Crystal; Symmetry; System; Theory; Remark; Result
TlSe-type KInS₂ (101) surface; -; film 12.6 angstroms in thickness; HSE06 hybrid DFT; -; E_vac − E_CBM 2.1 eV
FeSi2; P4/mmm; Sb substituting for Si, 1 in 36; HSE06 hybrid DFT; -; mean density of states in a window of roughly ±0.4 eV centred on E_F 0.285 states/eV per atom
Nb₄V₂Mo₃ (112̄0) surface; P3̄m1; film 6.7 angstroms in thickness; r2SCAN+SOC; -; surface formation energy 2.7 J/m2
NpAsS; P4/nmm; neutral S-on-As antisite, 24-atom cell; DFT (PBEsol); doubtful; total spin moment m_s of the cell 28.47 μB